First-principles data

crystal; symmetry; system; method; distance from the Zn atom to its nearest neighbour, C (charge 0) [Å]
4H-SiC; P6_3mc, No. 186; Zn in an interstitial position (Zn_i); DD-RSH-CAM; 1.87